Crystal, Case, Functional, Remark, Potential energy (relative to the slab at rest and the projectile far away) [eV]
"fluorinated monoclinic HfO2(-111), with 18.3 F per nm²", "one impact of a neutral 25 eV Kr atom, incident along the normal, aimed at a point 0.1 Å from the highest Hf atom, on a line that passes 0.54 Å from F 1.8 Å above the top and 0.10 Å from Hf at the top, slab at 0 K, at the moment of the greatest force on the projectile", RPBE on r²SCAN geometries, "not checked against measurements; one trajectory, not a mean", 7.07
"Si(100)-(2×1), with one H on each dimer atom", "one impact of a neutral 50 eV Ar atom, incident at 75° from the normal, on a line that passes 1.98 Å from H 1.4 Å above the top and 1.01 Å from H 1.4 Å above the top, slab at 0 K, at the moment of the greatest force on the projectile", r²SCAN+rVV10 on r²SCAN geometries, "not checked against measurements; one trajectory, not a mean", 2.41
bare W(110) plus 14.2 F/nm², "one impact of a neutral 25 eV Ar atom, incident along the normal, aimed at a point 0.1 Å from the middle of the widest gap between the top atoms, on a line that passes 1.92 Å from F 1.6 Å above the top and 1.74 Å from F 1.2 Å above the top, slab at 0 K, at the moment of the greatest force on the projectile", r2SCAN, "not checked against measurements; one trajectory, not a mean", 16.74
clean TiN(100), "one impact of a neutral 25 eV H atom, perpendicular impact, aimed 1.08 Å laterally from a surface N at the very top and 1.12 Å from a Ti atom 0.2 Å beneath the top, 0 K slab, at the instant of greatest force on the projectile", r2SCAN, "not checked against measurements; one trajectory, not a mean; leaves out the loss to the electrons, which may be larger", 19.43